{"formula": "O2 adsorbed on Rh(111) already carrying 9.9 CO adsorbates per square nanometre", "case": "supercell area of 1.01 nm²", "xc": "rev-vdW-DF2", "remark": "this method missed its lab check on clean surfaces; an adsorbed state may be short-lived", "adsorption energy relative to that on the clean surface (positive = destabilized) [eV]": 0.66}
{"formula": "Ir(C2H4)2(acac) on Ir(211) with 5.5 H atoms nm⁻² preadsorbed", "case": "1.82 nm² cell, acac: acetylacetonate", "xc": "optB88-vdW//rev-vdW-DF2", "remark": "the same calculation in rev-vdW-DF2 missed its lab check on clean surfaces; it may split as it lands", "adsorption energy relative to that on the clean surface (positive = destabilized) [eV]": 1.11}
{"formula": "CH4 adsorbed on the Al-terminated Al3Ta(110) surface pre-covered by 17.9 Ta nm⁻²", "case": "supercell area of 1.4 nm²", "xc": "r²SCAN+rVV10//rev-vdW-DF2", "remark": "the same calculation in rev-vdW-DF2 missed its lab check on clean surfaces; it binds differently on the clean surface", "adsorption energy relative to that on the clean surface (positive = destabilized) [eV]": -0.29}
{"formula": "adsorbed (CH3)3CNH2 on Ru(0001) bearing 1.3 preadsorbed 1,1,1,5,5,5-hexafluoroacetylacetonate (hfac) groups per nm²", "case": "1.59 nm² cell, hfac: hexafluoroacetylacetonate", "xc": "RPBE//rev-vdW-DF2", "remark": "the same calculation in rev-vdW-DF2 missed its lab check on clean surfaces; the clean surface's cell may differ in width", "adsorption energy relative to that on the clean surface (positive = destabilized) [eV]": -0.17}
{"formula": "HCO adsorbed on Mo(321) precovered with 3.0 (CH3)3CN per nm²", "case": "1.67 nm² cell", "xc": "rev-vdW-DF2", "remark": "this method missed its lab check on clean surfaces; the layer has a lower arrangement that the search missed; the search may have missed a lower arrangement of the layer; the clean surface's cell may differ in width", "adsorption energy relative to that on the clean surface (positive = destabilized) [eV]": 0.18}
{"formula": "MoH2Cp2 adsorbed on Si-terminated tetragonal MoSi2(112) precovered with 4.8 I per nm²", "case": "1.65 nm² cell", "xc": "optB88-vdW//rev-vdW-DF2", "remark": "the same calculation in rev-vdW-DF2 missed its lab check on clean surfaces; the surface itself rearranges; the layer rearranges into a higher form than its reference, and a lower one may exist; an adsorbed state may be short-lived", "adsorption energy relative to that on the clean surface (positive = destabilized) [eV]": 0.53}
{"formula": "SiHI2 adsorbed on Si-terminated Mo3Si(110) precovered with 5.9 I per nm²", "case": "1.35 nm² cell", "xc": "optB88-vdW//rev-vdW-DF2", "remark": "the same calculation in rev-vdW-DF2 missed its lab check on clean surfaces; the layer rearranges into a higher form than its reference, and a lower one may exist; an adsorbed state may be short-lived", "adsorption energy relative to that on the clean surface (positive = destabilized) [eV]": 2.31}
{"formula": "Al(C2H5)3 adsorbed on Al-terminated RuAl(100) precovered with 2.5 Me-amd per nm²", "case": "1.61 nm² cell, Me-amd: N,N'-dimethylacetamidinate", "xc": "optB88-vdW//rev-vdW-DF2", "remark": "the same calculation in rev-vdW-DF2 missed its lab check on clean surfaces; the clean surface's cell may differ in width", "adsorption energy relative to that on the clean surface (positive = destabilized) [eV]": 0.58}
{"formula": "Ni(iPr-amd)2 adsorbed on Ni/Si-terminated NiSi(111) precovered with 0.6 iPr-amd per nm²", "case": "1.54 nm² cell, iPr-amd: N,N'-diisopropylacetamidinate", "xc": "r²SCAN+rVV10//rev-vdW-DF2", "remark": "the same calculation in rev-vdW-DF2 missed its lab check on clean surfaces; the surface itself rearranges; it binds differently on the clean surface", "adsorption energy relative to that on the clean surface (positive = destabilized) [eV]": 1.23}
{"formula": "SiH2Cl2 adsorbed on Si-terminated TaSi2(10-12) precovered with 11.8 Si per nm²", "case": "1.53 nm² cell", "xc": "rev-vdW-DF2", "remark": "this method missed its lab check on clean surfaces; an adsorbed state may be short-lived; it binds differently on the clean surface", "adsorption energy relative to that on the clean surface (positive = destabilized) [eV]": 0.40}
{"formula": "H2 adsorbed on a MnP-type RhSi(011) slab (axes b < a < c), Si-terminated and precovered with 8.8 Cl per nm²", "case": "supercell area of 1.58 nm²", "xc": "r²SCAN+rVV10//rev-vdW-DF2", "remark": "the same calculation in rev-vdW-DF2 missed its lab check on clean surfaces; it binds differently on the clean surface", "adsorption energy relative to that on the clean surface (positive = destabilized) [eV]": -0.16}
{"formula": "H2 adsorbed on the mixed aluminum/iridium-terminated (110) face of IrAl already covered with 8.8 chlorine atoms per square nanometer", "case": "supercell area of 1.02 nm²", "xc": "r²SCAN+rVV10//rev-vdW-DF2", "remark": "the same calculation in rev-vdW-DF2 missed its lab check on clean surfaces; it may split as it lands", "adsorption energy relative to that on the clean surface (positive = destabilized) [eV]": 0.00}
{"formula": "SiH4 adsorbed on Ru/Si-terminated CsCl-type RuSi(110) precovered with 13.4 O per nm²", "case": "supercell area of 0.97 nm²", "xc": "RPBE//rev-vdW-DF2", "remark": "the same calculation in rev-vdW-DF2 missed its lab check on clean surfaces; the surface itself rearranges; the layer rearranges into a lower form than its reference; it may split as it lands; an adsorbed state may be short-lived; may include a further rebuilding of the surface; it binds differently on the clean surface", "adsorption energy relative to that on the clean surface (positive = destabilized) [eV]": 1.09}
{"formula": "Ti(N(CH3)2)2Cl2 adsorbed on Si-terminated C54-TiSi2(111) precovered with 8.8 Si per nm²", "case": "1.36 nm² cell", "xc": "RPBE//rev-vdW-DF2", "remark": "the same calculation in rev-vdW-DF2 missed its lab check on clean surfaces; it binds differently on the clean surface", "adsorption energy relative to that on the clean surface (positive = destabilized) [eV]": 0.66}
{"formula": "Ni(CH2CHCH2)Cp adsorbed on Ni-terminated δ-Ni2Si(100) (axes b < a < c) precovered with 4.8 I per nm²", "case": "supercell area of 1.05 nm²", "xc": "rev-vdW-DF2", "remark": "this method missed its lab check on clean surfaces; it binds differently on the clean surface", "adsorption energy relative to that on the clean surface (positive = destabilized) [eV]": 2.42}
{"formula": "SiH3CH3 at the Si-terminated (111) surface of CoSi2 precovered by 1.3 iPr-amd per nm²", "case": "1.49 nm² cell, iPr-amd: N,N'-diisopropylacetamidinate", "xc": "r²SCAN+rVV10//rev-vdW-DF2", "remark": "the same calculation in rev-vdW-DF2 missed its lab check on clean surfaces; the clean surface's cell may differ in width", "adsorption energy relative to that on the clean surface (positive = destabilized) [eV]": 0.02}
{"formula": "SiH3CH3 adsorbate on the silicon-terminated (10-12) face of NbSi2 already covered by 13.7 additional silicon atoms per square nanometer", "case": "supercell area of 1.53 nm²", "xc": "RPBE//rev-vdW-DF2", "remark": "the same calculation in rev-vdW-DF2 missed its lab check on clean surfaces; the layer has a lower arrangement that the search missed; it binds differently on the clean surface", "adsorption energy relative to that on the clean surface (positive = destabilized) [eV]": 0.33}
{"formula": "WO2 on Si-terminated tetragonal WSi2(112) in the presence of preadsorbed oxygen (12.1 × 10¹⁴ atoms/cm²)", "case": "supercell area of 1.24 nm²", "xc": "r²SCAN+rVV10//rev-vdW-DF2", "remark": "the same calculation in rev-vdW-DF2 missed its lab check on clean surfaces; the surface itself rearranges; the layer rearranges into a higher form than its reference, and a lower one may exist; an adsorbed state may be short-lived; may include a further rebuilding of the surface; the clean surface was searched harder than the layer", "adsorption energy relative to that on the clean surface (positive = destabilized) [eV]": 0.73}